{"compound": "InGaZnO4 (indium gallium zinc oxide)", "space_group": "P2/m", "system": "pair made of an indium-site vacancy and a substitutional aluminum impurity at the zinc site, Ga and Zn ordered in rows, charge -1, spin 1/2, on the In site with 6 O at a mean 2.19 Å, about Cs symmetry, nucleus: In with 6 O at 2.11 to 2.29 Å, 3.97 Å from the atom with the most spin, mean of 2 alike", "method": "HSE06", "remark": "the isotropic part lacks core polarization", "principal ¹¹⁵In hyperfine coupling constant of smallest magnitude [MHz]": -2.41, "principal ¹¹⁵In hyperfine coupling constant of intermediate magnitude [MHz]": -3.12, "largest-magnitude principal value of the ¹¹⁵In hyperfine tensor [MHz]": -3.19}
{"compound": "bixbyite In2O3", "space_group": "Ia-3", "system": "N on O's site next to N on O's site, charge +3, spin 1/2, about C1 symmetry, nucleus: In with 5 O at 2.09 to 2.20 Å and 1 N at 2.45 Å, 3.25 Å from the atom with the most spin", "method": "HSE06", "remark": "the isotropic part lacks core polarization", "principal ¹¹⁵In hyperfine coupling constant of smallest magnitude [MHz]": 133, "principal ¹¹⁵In hyperfine coupling constant of intermediate magnitude [MHz]": 135, "largest-magnitude principal value of the ¹¹⁵In hyperfine tensor [MHz]": 185}